First-principles data

Crystal, Symmetry, Case, Theory, Remark, Result
monoclinic ZrO2, -, "(C_O + Si_Zr) complex, charge +4, at a 3-fold site of O, C1 symmetry, local vibrational mode: the 3rd highest of 3", RPBE at r2SCAN's lattice, "its lab check passed, but had no case like this", harmonic wavenumber 848 cm-1
Si(100)-(2×1) surface with every surface dimer terminated by one H per atom, -, "etch step (*Ge)2(*SiH)SiH + F2(g) → (*Ge)2SiHF + *SiHF (F2 breaking the Si-Si dimer bond; Ge in place of two of the site's Si neighbours), 1.18 nm² surface cell", ωB97M-V//r2SCAN+rVV10, not checked against measurements, "reaction energy (from the separated reactants to the product) -8.01 eV; reaction energy (from the separated reactants to the product, at the best site found) -8.09 eV"
amorphous In-Ga-Zn oxide (In:Ga:Zn = 5:1:3), -, "O atom (bonded to 3 In; 3.28 Å from the defect) at an O vacancy (charge 0; the missing O was bonded to 2 In, 1 Ga and 1 Zn; nearest metals In at 1.6 Å, In at 2.0 Å, Zn at 2.5 Å, Ga at 2.8 Å and Zn at 3.6 Å)", DFT-r2SCAN, not checked against measurements; a learned potential made the glass; with the core hole its sign may differ, initial-state O 1s binding-energy shift (relative to its element's mean in the defect-free film) -0.49 eV; initial-state O 1s binding-energy shift (relative to the same atom without the defect) -0.07 eV
wurtzite BeO, "P6_3mc, #186", "Cu_Be defect, using elemental reference phases for the atomic chemical potentials", DFT-HSE06, not checked against measurements, formation energy with Fermi level in mid gap 5.33 eV; most stable charge with Fermi level in mid gap -1 e; formation energy with Fermi level at valence band top (charge +1) 4.89 eV; formation energy with Fermi level at valence band top (charge 0) 5.94 eV; formation energy with Fermi level at valence band top (charge -1) 10.11 eV; formation energy with Fermi level at valence band top (charge -3) 28.67 eV
a 3-layer stack of WSe2 in AbA BcB CaC stacking, -, "sites lettered from the bottom, anions in capitals, doped by two symmetric gates, carriers at 300 K, atoms held fixed, steps are vacuum above minus below, each extrapolated to the plane midway between the outermost atoms", rev-vdW-DF2, the same calculation in r2SCAN+rVV10 missed its lab check, electrostatic potential step with 3×10¹³ electrons per cm² -34.9 mV
gas-phase ion-pair formation e⁻ + BMe2(OMe) → BMe2⁺ + OCH3⁻ + e⁻, -, -, ωB97M-V//ωB97X-D3(BJ), not checked against measurements, thermochemical threshold energy at 0 K 10.26 eV
oxygen-vacancy–hydrogen complex near the interface of an amorphous Al2O3 film on amorphous InGa3Zn2O8, -, "in the amorphous InGa3Zn2O8, 0.3 Å away from interface 1", DFT-HSE06, one site in one model; includes a wider rearrangement of the stack; a lower structure may be missing; the passivant doesn't stay bonded at the defect; its depth differs with its charge; not checked against measurements, binding energy (positive if bound) relative to a free H atom (charge +2 before and after) 0.20 eV; binding energy (positive if bound) relative to a free H atom (Fermi level at the VBM of amorphous InGa3Zn2O8) 5.33 eV; binding energy (positive if bound) relative to a free H atom (Fermi level at mid-gap of amorphous InGa3Zn2O8) 3.90 eV; binding energy (positive if bound) relative to a free H atom (Fermi level at the CBM of amorphous InGa3Zn2O8) 2.47 eV
"freestanding Hf0.5Zr0.5O2 membrane with (-111) faces and 3 cation layers, derived from the monoclinic P21/c polymorph", -, "interleaved Hf and Zr planes, top and bottom surfaces each with 4 H2O adsorbed per 44 Å² cell", r2SCAN+rVV10, not checked against measurements, "spacing between cation layers 1 and 2 (counted from the surface, mean of both faces) 3.141 Å"
BN, F-43m, "vacancy of B next to interstitial H, in its lowest form at each charge", DFT-r2SCAN, not checked against measurements, transition level above valence band (0/-1) 1.39 eV; pressure coefficient of the transition level's height above the valence band (0/-1) 0 meV/GPa; pressure coefficient of the transition level's depth below the conduction band (0/-1) 3 meV/GPa
Ag, "Fm-3m, #225", selenium replacing silver at the intrinsic stacking fault on the (111) plane, r2SCAN (VASP), -, Bader charge of Se (on the site nearest the fault plane) -0.5 e; shortest Se-Ag distance (on the site nearest the fault plane) 2.940 Å; displacement of Se off its site (on the site nearest the fault plane) 0.01 Å; Bader charge of Se (far from the fault) -0.5 e; shortest Se-Ag distance (far from the fault) 2.938 Å; displacement of Se off its site (far from the fault) 0.00 Å
zinc-blende AlAs, -, "As_Al defect, charge 0, atom: Al with 4 As at 2.45 to 2.46 Å, 4.1 Å from the defect", DFT-r2SCAN, -, Bader charge of Al (ground state) 2.00 e; change in the Bader charge of Al (from the perfect crystal) 0.01 e
monoclinic Ga2O3, -, "v_Ga defect, charge -1, spin 1, on the Ga site with 4 O at a mean 1.84 Å, about C2h symmetry, nucleus: Ga with 6 O at 1.93 to 2.10 Å, 3.47 Å from the atom with the most spin, mean of 2 alike", DD-PBE0 on HSE06 geometries, -, quadrupole coupling eQVzz/h of ⁶⁹Ga 12.8 MHz; net spin on the atom (in its Voronoi cell) -0.001 electrons